[DFT-HSE06] orthorhombic Hg₄MgSe₄Te [Imm2]: computed energy gap = 0.34 eV
[DFT-PBEsol] orthorhombic YHfPt₆ [Cmmm], Cmmm order: average volume per atom = 16.2 Å^3/atom